1. Ca3MgAl8 (space group P-4m2): r²SCAN shear modulus μ 39 GPa, Young's modulus 96 GPa
2. monoclinic BiInHf$_2$O$_8$ (space group #3): r²SCAN shear modulus μ 65 GPa, Young's modulus 172 GPa
3. cubic Ta$_7$W (space group #229): r²SCAN+rVV10 shear modulus μ 69 GPa, Young's modulus 188 GPa
4. tetragonal NaY$_2$OF$_5$ (space group #119): r²SCAN shear modulus μ 45 GPa, Young's modulus 115 GPa